Q: What does PET-OMat-S (machine-learned potential) give for FeCoB2 [P21/m] (+2% uniaxial strain along [100])?
A: The strain energy E_s is 3.401 meV/atom and the applied uniaxial stress (σ > 0 for tension) is 6.832 GPa.